Simulation summary

Calculations on randomly distributed Mg_Al substitutional defects in nickel monoaluminide (space group No. 221) (concentration 12% on the aluminum sublattice, 6.1 per 100 sites overall) with PBEsol yield a mass per unit volume of 5.96 g/cm^3 and a ΔV/V0 vs. the defect-free crystal with equal site count (uncertainty ≥ 0.5 percentage points) of 1.9 %.